{"formula": "adsorbed CCHCHC(C)CHC on Rh(211)", "xc": "rev-vdW-DF2", "remark": "this method missed its lab check", "formation energy (against CH4(g) and H2(g)) [eV]": 6.85}
{"formula": "CH3C(CH)OH adsorbed on Mo(110)", "xc": "optB88-vdW//rev-vdW-DF2", "remark": "the same calculation in rev-vdW-DF2 missed its lab check", "formation energy (against CH4(g), H2O(g) and H2(g)) [eV]": 1.62}
{"formula": "O at an interstitial site in amorphous InGaZnO4 formed by cooling at 270 K/ps", "case": "at a site where it rests at charge 0 as a peroxide ion, with O bonded to Ga at 1.90 Å, Ga at 2.04 Å, and O bonded to In at 2.31 Å, Zn at 2.31 Å, In at 2.63 Å, Fermi level at the conduction band minimum, against ½O2", "xc": "HISS", "remark": "a learned potential made the glass; not checked against measurements, and a related check on crystals missed; one site in one model", "formation energy (charge 0) [eV]": 0.85, "formation energy (charge -2) [eV]": -1.85}
{"formula": "adsorbed RuH(PF3)4 on Ru(0001)", "xc": "optB88-vdW//rev-vdW-DF2", "remark": "the same calculation in rev-vdW-DF2 missed its lab check; a bond is so stretched that an adsorbate may be little more than its pieces; some starts fell apart, so it may be short-lived", "formation energy (against Ru(s), HF(g), PH3(g) and H2(g)) [eV]": -10.30}